First-principles data

compound & symmetry & case & theory & remark & result \\
\hline
Y$_2$Ni$_2$SiTe(11$\bar{2}$0) & R3m & 4.3 Å thin film & DFT (PBE) & - & E$_{vac}$ − E$_F$ 2.95 eV \\
In$_3$Ga$_3$PAs$_5$ & R3 & neutral As antisite on the Ga site (As$_{Ga}$), 24-atom simulation cell, with respect to the elemental phases & PBE+D4 & doubtful: it includes the strain energy of another functional's geometry & formation energy 1.82 eV \\
PtCdSb3 & I4mm & sheet, 3 layers & DFT (PBE) & - & mean density of states in a window of roughly ±0.2 eV centred on E$_F$ 0.512 states/eV per atom \\
SnReS3Se & P3m1 & Ta substituting for Sn, 1 in 4 & vdW-DF-cx & - & mean density of states in a window of roughly ±0.4 eV centred on E$_F$ 0.466 states/eV per atom \\
C11b NbSi2 & I4/mmm & neutral Nb vacancy, 27-atom cell, Si-rich & PET-OMat-S (machine-learned potential) & - & formation energy 3.03 eV \\
BiSbTe & P3m1 & - & DFT (PBE) & - & computed band gap E$_g$ 0.00 eV \\
MgCu$_3$S$_2$Se$_2$ & P3m1 & Ag substituting for Mg (Ag$_{Mg}$), 1-in-4 replacement & r2SCAN meta-GGA & - & mean density of states in a window of roughly ±0.4 eV centred on E$_F$ 0.642 states/eV per atom \\
zinc blende SnGe & - & neutral vacancy on the Sn sublattice (V$_{Sn}$), 32-atom host supercell, Sn-rich regime & DFT (PBEsol) & - & formation energy 2.49 eV \\